PBE0-D3(BJ) predicts that gaseous Ir(allyl)(CO)3 has a shortest Ir–C bond distance between the central atom and a ligand of 1.900 Å, a r_max(Ir–C), central atom to ligand of 2.202 Å, a q_IAO of the central Ir of 0.83 e and a QTAIM charge on the central Ir of 0.59 e.
HSE06-D3(BJ) on r2SCAN+rVV10 geometries predicts that an antiparallel bilayer of PtSe2 on ZrS2 midway between AbC AcB and AbC BaC stacking (stacking sequence read from the bottom up, capital letters denote anions, lattice-matched by strain) (remark: not checked against measurements) has a potential step ΔV (upper minus lower vacuum) of -21.6 mV.
transition-state theory on optB88-vdW//r2SCAN+rVV10 gives bis(ethylbenzene)molybdenum adsorbed on methylated amorphous SiO2 with 2.8 × 10¹⁴ Si-CH3/cm² and 1.4 × 10¹⁴ OH/cm² (SiOCH model) (1.45 nm² supercell) (remark: not checked against measurements; one patch of a glass that a learned potential made; the slab may have a lower form) a k_B T² d ln k_des/dT for molecular desorption at 250 °C of 0.97 eV, a log10 of the first-order rate constant for molecular desorption in s⁻¹ at 150 °C of 6.7, a log10 of the first-order rate constant for molecular desorption in s⁻¹ at 250 °C of 8.9, a log10 of the first-order rate constant for molecular desorption in s⁻¹ at 350 °C of 10.4 and a log10 of the first-order rate constant for molecular desorption in s⁻¹ at 450 °C of 11.5.
PBEsol + Landauer transport gives the Σ29 (730)[001] symmetric tilt grain boundary in fcc Al (remark: the same calculation in r2SCAN missed its lab check) an ASR (area-specific resistance) of 0.348 fΩ m², a R̄ of 34.4 % and a Landauer conductance per unit cross-sectional area of 0.9868 ×10¹⁵ S/m².
LAK on r2SCAN geometries gives a Ga atom (neighbours O at 1.84, 1.85 and 1.97 Å; nearest metal Zn at 2.80 Å; 2.26 Å from the defect) with the most spin in its sphere at an O vacancy (charge +1; the missing O was bonded to 2 Ga and 2 Zn; nearest metals Ga at 2.2 Å, Ga at 2.3 Å, Zn at 2.4 Å, Zn at 2.6 Å and Ga at 3.5 Å) in gallium zinc oxide (amorphous, 2 Ga per 1 Zn) (remark: not checked against measurements; a learned potential made the glass; the isotropic part lacks core polarization; this form is never the stable one in HSE06) a Ga-69 isotropic HFCC of 2250 MHz, a principal ⁶⁹Ga hyperfine coupling constant of smallest magnitude of 2176 MHz, an intermediate-magnitude principal component of the gallium-69 hyperfine interaction of 2180 MHz and a largest-magnitude principal value of the ⁶⁹Ga hyperfine tensor of 2395 MHz.
DFT-r2SCAN predicts that a Zn atom (bonded to 5 O; to 4 O without the defect; 2.54 Å from the defect) at interstitial H (charge +1; as a hydroxyl; nearest metals Zn at 2.3 Å, Zn at 2.3 Å, Zn at 2.5 Å, In at 2.6 Å and In at 2.7 Å) in amorphous In-Ga-Zn oxide (In:Ga:Zn = 3:1:2) (remark: such values missed their lab check; a learned potential made the glass) has a C_Q(⁶⁷Zn) of -16.0 MHz and an asymmetry parameter of the nuclear quadrupole interaction of 0.26.
DFT-HSE06 predicts that Re incorporated on the Ga sublattice (ReGa) in α-GaN (spin magnetic moments of 0 and 1 μB in charge states +4 and +3, respectively) (remark: an unsure charge correction; from an extrapolated curve; such barriers missed their lab check, and real ones can be far lower) has a ΔE_b for electron capture, q = +4 (classical, from potential energy curves along the configuration coordinate) of 2.37 eV.
r2SCAN+rVV10 predicts that a freestanding (100)-oriented film of rocksalt MgO (Fm-3m, 6 cation layers thick) (pristine surface) (remark: not checked against measurements) has a cation sublattice layer spacing L1–L2 (L1 at the surface, both faces averaged) of 2.071 Å, a cation sublattice layer spacing L2–L3 (L1 at the surface, both faces averaged) of 2.097 Å and a cation sublattice layer spacing L3–L4 (L1 at the surface, both faces averaged) of 2.092 Å.
RPBE + dilute-defect thermodynamics predicts that Pd2Si (P-62m, #189) (0.2 at% Pd above stoichiometry) (remark: the same calculation in r2SCAN missed its lab check on diffusion in compounds; a lower path may exist; the crystal distorts easily, so it may depend on the cell) has a total effective activation energy Q_c for diffusion parallel to the c axis by the Si antisite/vacancy defect pair at 300 °C, sum of formation and migration terms of 5.32 eV.
PBEsol on r2SCAN geometries predicts that O on N's site (in the electrode's outer plane; nearest its centre are O at 0.0 Å, Ta at 2.1 Å and Ta at 2.2 Å) in a stack of TaN(001)/monoclinic HfO2(001)/TaN(001) (remark: atoms' shifts narrowly missed their lab check; one small model of the interface; the stack has a lower, rebuilt form) has a defect-induced initial-state N 1s binding-energy shift averaged over 2 atoms 3.2 Å from the defect center of 0.03 eV.
r2SCAN-D4/SMD//B3LYP-D4 predicts that the aqueous cleavage of the Si-O bond of Si(OH)-O at a bridgehead of the cage Si(OSiH2O)3SiH (a cluster model of SiO2) by acid hydrolysis with H3O⁺ (3 extra explicit H2O, [etchant] = 1 M, associative pathway) (remark: this method missed its lab check; probably too high, as the hydronium must stay beside the bond) has a ΔG of the reactant complex vs. separated reactants (25 °C) of 37.4 kJ mol⁻¹, a Gibbs energy of activation for TS1 measured from the separated reactants (Si-O formation and H transfer, 25 °C) of 83.6 kJ mol⁻¹, a free energy of intermediate 1 (adduct) at 25 °C with respect to the separated reactants of 79.4 kJ mol⁻¹, a ΔG of TS2 vs. separated reactants (H transfer, 25 °C) of 85.7 kJ mol⁻¹, a ΔG(separated reactants → adduct Int2) at 25 °C of 83.2 kJ mol⁻¹ and a Gibbs free energy of TS3 (Si-O bond cleavage and H transfer) relative to the separated reactants at 25 °C of 88.0 kJ mol⁻¹.
r2SCAN+rVV10//rev-vdW-DF2 predicts that MoOCl4 adsorbed on Mo(110) precovered with 10.7 Si per nm² (1.12 nm² cell) (remark: the same calculation in rev-vdW-DF2 missed its lab check on clean surfaces; the surface itself rearranges; an adsorbed state may be short-lived; it may split as it lands; a ligand has nearly left the adsorbed molecule) has a ΔE_ads (negative for stable adsorption) of -3.26 eV and a ΔΔE_ads vs. clean surface (positive = weaker binding) of 3.54 eV.